First-principles data

We ran r2SCAN+rVV10 on a lone Kr atom on a substrate-free pristine SiO₂ bilayer with a hexagonal lattice (at its local minimum inside the opening) and found that its pore widening as mean in-plane displacement of the nearest O atoms away from the guest is 0.03 Å and its pore widening as mean in-plane displacement of the nearest Si atoms away from the guest is 0.02 Å.